Computed values

Within r²SCAN, neutral antisite Mg on the Ag sublattice in Mg4RhPd2Ag (R-3m, No. 166) (supercell of 32 atoms) is found to have a mean outward shift of the defect site's first shell of neighbours of 0.014 Å and a largest shift of a host atom of 0.063 Å.
Within HSE, a neutral Si vacancy (site 4 of 5) in GeSi5 (P63mc) (48-atom cell) (remark: doubtful: the cell, or its vacuum, may be too small for this result) is found to have a mean outward shift of the defect site's first shell of neighbours of 0.190 Å and a largest shift of a host atom of 0.847 Å.
Within r²SCAN, a neutral Hf vacancy in HfAlC2 (P4/mmm) (32-atom cell) is found to have a mean outward shift of the defect site's first shell of neighbours of 0.087 Å and a largest shift of a host atom of 0.096 Å.
Within r²SCAN, a neutral missing Y atom (20-fold site) in YCuAl2 (C2/m, No. 12) (supercell of 36 atoms) is found to have a mean outward shift of the defect site's first shell of neighbours of -0.041 Å and a largest shift of a host atom of 0.199 Å.
Neutral antisite Al on the Pt sublattice (4-fold site) in Sr2Pt3PdAl4 (P-4m2, No. 115) (supercell of 30 atoms) was studied in r²SCAN, where its mean outward shift of the defect site's first shell of neighbours equals 0.105 Å and its largest shift of a host atom equals 0.143 Å.
A neutral missing Te atom (next to 2 Cd and 2 Hg) in ordered Cd0.25Hg0.5Zn0.25Te (P-4m2, No. 115) (supercell of 32 atoms) was studied in r²SCAN, where its mean outward shift of the defect site's first shell of neighbours equals -0.204 Å and its largest shift of a host atom equals 0.924 Å.
Within r²SCAN, a neutral missing Al atom in Ti2NiAl (I4/mmm, No. 139) (supercell of 32 atoms) is found to have a mean outward shift of the defect site's first shell of neighbours of -0.065 Å and a largest shift of a host atom of 0.068 Å.
A neutral missing Ge atom (site 9 of 11) in SnGe11 (Pm, No. 6) (supercell of 24 atoms) was studied in r²SCAN, where its mean outward shift of the defect site's first shell of neighbours equals -0.470 Å and its largest shift of a host atom equals 1.947 Å.
Within r²SCAN, a neutral Si vacancy in YCuSi (P-6m2) (36-atom cell) is found to have a mean outward shift of the defect site's first shell of neighbours of -0.032 Å and a largest shift of a host atom of 0.055 Å.
Within r²SCAN+D3(BJ), a neutral Se vacancy (site 2 of 3) in Hf2Se3Te (C2/m) (24-atom cell) is found to have a mean outward shift of the defect site's first shell of neighbours of 0.013 Å and a largest shift of a host atom of 0.055 Å.
A neutral missing As atom in skutterudite PrFe4As12 (supercell of 34 atoms) was studied in GGA-PBEsol, where its mean outward shift of the defect site's first shell of neighbours equals 0.092 Å and its largest shift of a host atom equals 0.155 Å.
Within r²SCAN, neutral antisite Al on the Si sublattice in PtAl4Si (R-3m, No. 166) (supercell of 24 atoms) is found to have a mean outward shift of the defect site's first shell of neighbours of 0.031 Å and a largest shift of a host atom of 0.036 Å.
A neutral missing In atom (next to 4 As) in In4NAs3 (P-4m2, No. 115) (supercell of 32 atoms) was studied in r²SCAN, where its mean outward shift of the defect site's first shell of neighbours equals -0.354 Å and its largest shift of a host atom equals 0.363 Å.
Neutral antisite Cd on the Mg sublattice (site 1 of 3) in Mg3CdZn3O7 (Cm, No. 8) (supercell of 28 atoms) was studied in r²SCAN, where its mean outward shift of the defect site's first shell of neighbours equals 0.192 Å and its largest shift of a host atom equals 0.216 Å.
Within r²SCAN, a neutral missing Sb atom in VFeSb (P6_3/mmc, No. 194) (supercell of 36 atoms) (remark: doubtful) is found to have a mean outward shift of the defect site's first shell of neighbours of -0.325 Å and a largest shift of a host atom of 1.451 Å.
A neutral missing Se atom in Y2SSeH2 (P-3m1, No. 164) (supercell of 24 atoms) was studied in r²SCAN, where its mean outward shift of the defect site's first shell of neighbours equals -0.042 Å and its largest shift of a host atom equals 0.091 Å.
Within r²SCAN, a neutral missing O atom in MgH6Cu3O6Cl2 (P-3m1, No. 164) (supercell of 36 atoms) is found to have a mean outward shift of the defect site's first shell of neighbours of -1.107 Å and a largest shift of a host atom of 1.262 Å.
Within r²SCAN, a neutral missing O atom (next to 1 Cu and 3 Ga) in CuGa4AlO8 (F-43m, No. 216) (supercell of 28 atoms) is found to have a mean outward shift of the defect site's first shell of neighbours of -0.279 Å and a largest shift of a host atom of 0.695 Å.
A neutral Te vacancy (site 1 of 6) in Cd5Zn3Se2Te6 (R3m) (48-atom cell) was studied in r²SCAN, where its mean outward shift of the defect site's first shell of neighbours equals -0.494 Å and its largest shift of a host atom equals 0.876 Å.
Neutral antisite Pd on the P sublattice in MgPd3P (P-1, No. 2) (supercell of 30 atoms) was studied in r²SCAN, where its mean outward shift of the defect site's first shell of neighbours equals 0.208 Å and its largest shift of a host atom equals 0.825 Å.
Within r²SCAN+D3(BJ), neutral antisite W on the Ta sublattice (site 1 of 2) in Ta2NbWS8 (Pmm2, No. 25) (supercell of 24 atoms) is found to have a mean outward shift of the defect site's first shell of neighbours of -0.031 Å and a largest shift of a host atom of 0.047 Å.
Within r²SCAN, a neutral missing La atom (site 1 of 4) in CaLa9Y2 (P4/mmm, No. 123) (supercell of 24 atoms) is found to have a mean outward shift of the defect site's first shell of neighbours of 0.031 Å and a largest shift of a host atom of 0.066 Å.
Within r²SCAN, a neutral missing C atom (site 3 of 4) in Hf6NbC7 (R-3m, No. 166) (supercell of 42 atoms) is found to have a mean outward shift of the defect site's first shell of neighbours of 0.100 Å and a largest shift of a host atom of 0.104 Å.
A neutral In vacancy in YScInN3 (Imm2) (30-atom cell) was studied in GGA-PBEsol, where its mean outward shift of the defect site's first shell of neighbours equals 0.138 Å and its largest shift of a host atom equals 0.153 Å.